According to DFT-r2SCAN, LaCu₇O₁₂(2 1 1) surface [Im3̄] (terminated by O over LaCu (out of LaCu₃), O, O and O and, on the other side, terminated by O over 2 Cu (out of LaCu₃) and O) has an average surface energy of 1.39 J m-2 and a mean tensile surface stress τ (in-plane average) of 0.8 N/m.

According to DFT-r2SCAN, Ta₅B₂P(1 1 0) surface [I4/mcm] (terminated by Ta₂P₂ over 2 Ta and, on the other side, terminated by 2 Ta over B) has an average surface energy of 3.30 J m-2 and a mean tensile surface stress τ (in-plane average) of 4.1 N/m.

According to r²SCAN+rVV10, La₄As₃(2 1 1) surface [I4̄3d] (terminated by La over La and As and, on the other side, terminated by La over As) has an average surface energy of 1.09 J m-2 and a mean tensile surface stress τ (in-plane average) of 0.7 N/m.

At the DFT-r2SCAN level, the (111) surface of ZrNi4Sn [F-43m] (ending in Sn over Ni and, on the other side, ending in 3 Ni over Zr) shows an average surface energy of 1.65 J m-2 and a mean tensile surface stress τ (in-plane average) of 1.9 N/m.

At the DFT-r2SCAN level, the (101) surface of Sr2CoO4 [I4/mmm] (ending in half a plane of Sr over O) shows an average surface energy of 1.18 J m-2 and a mean tensile surface stress τ (in-plane average) of 1.0 N/m.

According to DFT-r2SCAN, Ta₆Zn₇(101̄1) surface [R3̄m] (terminated by Ta over Zn and, on the other side, terminated by Ta over 2 Zn) has an average surface energy of 2.41 J m-2 and a mean tensile surface stress τ (in-plane average) of 2.0 N/m.

At the DFT-r2SCAN level, LaY(AsO₄)₂(1 0 1) surface [I4̄] (terminated by Y over O and, on the other side, terminated by La over O) shows an average surface energy of 1.06 J m-2, a filled surface-state position with respect to the VB maximum of 0.37 eV, an unoccupied surface-state depth (Ec − Ess) of 0.27 eV and a mean tensile surface stress τ (in-plane average) of 1.0 N/m.

At the DFT-r2SCAN level, Ca₃TaO₆(101̄1) surface [R3̄] (terminated by O over Ca, O and Ta and, on the other side, terminated by O over Ca) shows an average surface energy of 0.89 J m-2 and a mean tensile surface stress τ (in-plane average) of 0.3 N/m.

At the DFT-r2SCAN level, Ti₆Rh₇Al₁₆(1 1 1) surface [Fm3̄m] (terminated by 3 Ti over 3 Al and, on the other side, terminated by 3 Al over Al) shows an average surface energy of 1.79 J m-2 and a mean tensile surface stress τ (in-plane average) of 1.1 N/m.

At the DFT-r2SCAN level, BaRhGe₃(1 0 1) surface [I4mm] (terminated by a half layer of Ba over Ge and Rh and, on the other side, terminated by a half layer of Ba over Ge and Ge) shows an average surface energy of 0.94 J m-2 and a mean tensile surface stress τ (in-plane average) of 1.8 N/m.

According to DFT-r2SCAN, the (100) surface of BaMn3O6 [C2/m] (ending in Ba0.5MnO (out of BaMnO) over 2 O, BaMnO and 2 O and, on the other side, ending in 0.5 Ba (out of BaMnO) over 2 O) has an average surface energy of 0.98 J m-2 and a mean tensile surface stress τ (in-plane average) of -0.3 N/m.

At the DFT-r2SCAN level, Co₃CdN(1 1 1) surface [Pm3̄m] (terminated by Co₃Cd over N and, on the other side, terminated by N over Co₃Cd) shows an average surface energy of 1.52 J m-2 and a mean tensile surface stress τ (in-plane average) of 1.2 N/m.

According to DFT-r2SCAN, LaNiSi(0 0 1) surface [I4₁md] (terminated by La over Si and, on the other side, terminated by Ni over Si) has an average surface energy of 1.43 J m-2 and a mean tensile surface stress τ (in-plane average) of 0.2 N/m.

At the DFT-r2SCAN level, FeSi-type PdAl(1 1 1) surface (terminated by Pd over 3 Al and, on the other side, terminated by Al over 3 Pd) shows an average surface energy of 1.84 J m-2 and a mean tensile surface stress τ (in-plane average) of 1.2 N/m.

According to DFT-r2SCAN, Ir₂MnGa(1 1 1) surface [Fm3̄m] (terminated by Ga over Ir and, on the other side, terminated by Ir over Mn) has an average surface energy of 2.48 J m-2 and a mean tensile surface stress τ (in-plane average) of 2.4 N/m.

At the DFT-r2SCAN level, Sc₂MgO(0001) surface [R3̄m] (terminated by Sc over O and, on the other side, terminated by Mg over Sc) shows an average surface energy of 1.25 J m-2 and a mean tensile surface stress τ (in-plane average) of 0.9 N/m.